First-principles data

Calculations on an O atom (bonded to C and Al, and to Ta of the surface) of intact adsorbed AlMe2(OiPr) on structurally distorted (100)-oriented cubic TaN with a bare surface (θ = 0.65 nm⁻²) with r2SCAN ΔSCF on r2SCAN+rVV10 geometries (remark: not checked against measurements; the thin slab distorts; the surface is metastable, as it has a lower form; the slab is probably too thin, so it may be 0.4 eV off) yield a core-level O 1s binding-energy shift (relative to O bonded to C and Al in gaseous AlMe2(OiPr), after adding the adsorbate-free surface's work function) of -0.76 eV, an initial-state part of the O 1s shift (relative to O bonded to C and Al in gaseous AlMe2(OiPr), after adding the adsorbate-free surface's work function) of 1.37 eV and a final-state (screening) part of the O 1s shift (relative to O bonded to C and Al in gaseous AlMe2(OiPr), after adding the adsorbate-free surface's work function) of -2.13 eV. Calculations on the reaction NH2(surface) + 1/2 F2(g) → F(surface) + 1/2 N2(g) + H2(g) on reconstructed alpha-cristobalite SiO2(101) slab with NH2, 1.2 NH2 per nm² swapped for F (cell area 1.63 nm²) with HSE06//r2SCAN+rVV10 (remark: not checked against measurements; the surface is metastable, as it has a lower form) yield a coverage-averaged reaction energy, 0 → this coverage of -2.67 eV.